DFT results

crystal	space group	theory	volume [Å³ per atom]
Ca17Mg11Al	Cm	r²SCAN	33.0
BaPt₂In	R3̄m	r²SCAN	25.9
RbMg₄Bi₂Sb	P4/mmm	r2SCAN+rVV10	31.5
Hf(P2S6)2	I41/a	r²SCAN	23.7
MnCo3Al2	P4/mmm	r²SCAN	11.5
Sr₆Sn₂NSe	Fm3̄m	r2SCAN+rVV10	32.7
WMoRh2	Pmm2	r²SCAN	14.6
YIrSi	Pnma	r²SCAN	17.9
BaPd2In2	I4/mmm	r²SCAN	25.4
La₂YAg	P4mm	r²SCAN	31.2
Na₃SmEr₂Te₆	C2/m	r2SCAN+rVV10	31.0
LiTlPuSe₃	Cmcm	r2SCAN+rVV10	26.3